crystal; symmetry; method; magnetisation [T]; spin polarisation at Fermi level [%]
FeNi15Ge4; P4/mmm, tetragonal; r2SCAN meta-GGA; 0.35; -54
Ac3Cu2AmO8; P4mm; r2SCAN meta-GGA; 0.29; 73